DFT results

Crystal, Method, Ge-P distance to the leaving ligand in the reactant [Å], Total Wiberg-Mayer bond order to the leaving ligand, Relaxed force constant of the bond that breaks [N/m], Bader charge on the leaving ligand in the reactant [e], Electronic dissociation energy to unrelaxed fragments [kJ/mol]
the gas-phase reaction GeCl2(PMe3) → GeCl2 + PMe3, PBE0-D3(BJ), 2.477, 0.74, 88, 0.29, 154